Formula	Symmetry	Case	Theory	Average outward movement of the atoms coordinating the defect site [Å]	Largest displacement magnitude among host-lattice atoms [Å]
Rb2KMnF6	I4/m	V_Rb^{×}, 30 atoms/cell	r2SCAN	0.135	0.288
Sn2Ge5	P1	neutral Sn vacancy (site 1 of 4), 28-atom cell	r2SCAN	-0.730	2.333
LaPtSi2	Cmcm	neutral Si vacancy (3-fold site), 32-atom cell	r2SCAN	0.131	0.159
La8AgGa2	P-1	neutral La vacancy (8-fold site), 33-atom cell	PBEsol	-0.397	1.320
Sc4FeRh3	I4/mmm	V_Rh^{×} (site 1 of 2), 32 atoms/cell	r2SCAN	-0.015	0.040
Mg14ZnSi	P-6m2	neutral Mg vacancy (next to 10 Mg and 2 Si), 32-atom cell	r2SCAN	-0.088	0.433
CdHgZn5Te7	R3m	neutral Hg-on-Zn antisite (site 1 of 5), 42-atom cell	r2SCAN	0.149	0.161
SrPd3Au2	P6/mmm	Sr_Au^{×}, 36 atoms/cell	r2SCAN	0.100	0.216
Ni7Al3	C2/m	neutral Al-on-Ni antisite (site 2 of 4), 30-atom cell	r2SCAN	0.026	0.205
Hf3ZrS2Se6	P3m1	Se_S^{×} (site 2 of 2), 36 atoms/cell	r2SCAN+D3(BJ)	0.043	0.048
Zr2RuGa8	P4/mmm	neutral Ru vacancy, 44-atom cell	r2SCAN	-0.102	0.102
Bi2Sb2Se3Te3	C2/m	Te_Bi^{×}, 30 atoms/cell	r2SCAN+D3(BJ)	-0.012	0.279
Mg5CuZn4	P4/mmm	neutral Mg vacancy (site 3 of 3), 40-atom cell	r2SCAN	-0.126	1.413
HfZrN2O	I4mm	V_Zr^{×}, 25 atoms/cell	r2SCAN	0.094	0.115
Ga3BNAs3	P1	Ga_As^{×} (next to 4 Ga), 32 atoms/cell	r2SCAN	-0.001	0.152
Sr2Au4AgSn3	P-4m2	V_Au^{×} (site 1 of 3), 30 atoms/cell	r2SCAN	-0.073	0.156